DFT results

crystal; symmetry; system; theory; result
MoYO₃; #62; double counting: following, bands: r2scan, kelvin: 600, wavelength: 633; r2SCAN+DMFT at 600 K with no U on the anions; "reflectance at 633 nm by DMFT 19 %; absorption coefficient at 633 nm by DMFT 9.3 per μm; photon energy at which an insulator's absorption reaches 5 per μm by DMFT 1.1 eV; solar absorptance of a 200 nm film by DMFT 71 %"
WVCrO₆; #102; double counting: following, bands: r2scan, kelvin: 600, wavelength: 633; r2SCAN+DMFT at 600 K with no U on the anions; "reflectance at 633 nm by DMFT 22 %; absorption coefficient at 633 nm by DMFT 9.9 per μm; photon energy at which an insulator's absorption reaches 5 per μm by DMFT 1.3 eV; solar absorptance of an insulator's 200 nm film by DMFT 76 %"
Cr₃O₅; #2; double counting: following, bands: r2scan, kelvin: 600, wavelength: 633; r2SCAN+DMFT at 600 K with no U on the anions; "reflectance at 633 nm by DMFT 24 %; absorption coefficient at 633 nm by DMFT 15.3 per μm; photon energy at which an insulator's absorption reaches 5 per μm by DMFT 1.1 eV; solar absorptance of an insulator's 200 nm film by DMFT 79 %"